First-principles data

clean (110) surface of tungsten, 1-hexyne adsorbed, 1.13 nm² cell; r²SCAN+rVV10; difference in cell dipole moment, after minus before adsorption (positive if its positive end points outward): 0.53 e Å; adsorbate-induced work function shift: -0.86 eV; ZPVE contribution to the adsorption energy: -0.01 eV; harmonic entropy change of adsorption, ΔS_ads(250 °C, 1 bar): -213 J/(mol K)
methylated amorphous SiO2 with 2.8 Si-CH3/nm² and 1.4 OH/nm² (model of SiOCH), NH3 adsorbed on a full inhibitor layer of bis(dimethylamino)dimethylsilane (bound by SiMe2(NMe2)2 + H* → SiC4H12N* + C2H7N; 0.7 per nm²), 1.45 nm² cell; r²SCAN+rVV10 (remark: one patch of a glass that a learned potential made; the slab may have a lower form); difference in cell dipole moment, after minus before adsorption (positive if its positive end points outward): -0.11 e Å; ZPVE contribution to the adsorption energy: 0.05 eV; harmonic entropy change of adsorption, ΔS_ads(250 °C, 1 bar): -106 J/(mol K)
β-Si3N4(0001) with 6.0 OH and 6.0 NH per nm², H2O adsorbed on a full inhibitor layer of bis(dimethylamino)dimethylsilane (bound by SiMe2(NMe2)2 + H* → SiC4H12N* + C2H7N; 2.0 per nm²), 1.50 nm² cell; r²SCAN+rVV10 (remark: the slab has a lower form); difference in cell dipole moment, after minus before adsorption (positive if its positive end points outward): 0.06 e Å; ZPVE contribution to the adsorption energy: 0.12 eV; harmonic entropy change of adsorption, ΔS_ads(250 °C, 1 bar): -162 J/(mol K)